DFT results

- rhombohedral IrRh2CoAl4 intermetallic [R-3m], (11-20) surface, 6.2 Å thin film: r²SCAN+rVV10 (remark: doubtful) density of states within about 0.2 eV of the Fermi energy 0.369 states/eV per atom, spin polarisation in the vicinity of the Fermi level -9.89 %